- VNiGa (I4mm), (110) surface, 7.5 Å thick: HSE06 computed electronic band gap 0.00 eV
- TaNiSi (R-3m), (10-11) surface, 13.2 Å thick: HSEsol computed electronic band gap 0.00 eV
- CmO (Fm-3m): HSEsol (remark: not the ground state; doubtful) computed electronic band gap 0.00 eV
- NaYSSe (R3m), (11-20) surface, 4.0 Å film: PBEsol computed electronic band gap 2.89 eV
- NiAuSn₄ (P2₁/c), (001) surface, 13.2 Å thick: rev-vdW-DF2 computed electronic band gap 0.00 eV
- ordered Hg₀.₅Zn₀.₅Te (Pna2₁): HSEsol computed electronic band gap 0.90 eV
- Ca₃Mg₂Zn₂, (100)-oriented film, thickness ≈ 11 Å, indices referred to the ordered cell, Al substituted for the outermost Mg: PBEsol computed electronic band gap 0.00 eV
- Y3Au2Zn, (110) film, about 13 Å thick: r2SCAN computed electronic band gap 0.00 eV
- ordered InTe₀.₄Se₀.₂S₀.₄ (R-3m): r2SCAN+SOC computed electronic band gap 0.00 eV
- Ta₃Se₄ (P6₃/m): HSE06 computed electronic band gap 0.00 eV
- gamma-TeO2 (P212121), (100) surface, 4.3 Å film: HISS computed electronic band gap 5.49 eV [observed: bulk TeO2 (α, P41212): optical gap = 3.75 eV]
- Ti₂PtCuAl₂ (P-6m2), (11-20) surface, 8.7 Å thick: WC computed electronic band gap 0.00 eV
- BeHg₃Te₄ (I-42m): HSE06 computed electronic band gap 0.86 eV
- HfNiGa (P-62m), (10-10) surface, 17.6 Å film: optB88-vdW computed electronic band gap 0.00 eV
- TiAu, (100)-oriented film, t ≈ 14 Å, outermost Au atoms replaced with Ag: PBEsol computed electronic band gap 0.00 eV
- BaInP (Pnma), (100) surface, 15.2 Å thick: optB88-vdW computed electronic band gap 0.00 eV
- Sn2Si4GeC (Pm): HSE06 computed electronic band gap 0.00 eV
- B2 TiRu (Pm-3m), (110) surface, 12.9 Å film: r2SCAN computed electronic band gap 0.00 eV [observed: bulk TiRu (B2, Pm-3m): band gap = 0 eV (a metal, no gap)]
- dinickel diphosphate (Ni₂P₂O₇) (C2/m): sX-LDA (remark: not the ground state) computed electronic band gap 6.61 eV
- WMo₂Co₂ (I4mm), (110) surface, 8.8 Å thick: HSE12 computed electronic band gap 0.00 eV
- YScAl2N4 (R3m), (11-20) surface, 4.7 Å film: HSE06 computed electronic band gap 2.04 eV
- Au₅Cu₄Ge (P4/mmm), (110) surface, 6.6 Å thick: HSE06 computed electronic band gap 0.00 eV
- LiScIrSb (F-43m), (110) surface, 9.0 Å thick: PBEsol computed electronic band gap 0.00 eV
- Ca₂Cd₂P₃ (C2/m): MGGAC computed electronic band gap 1.29 eV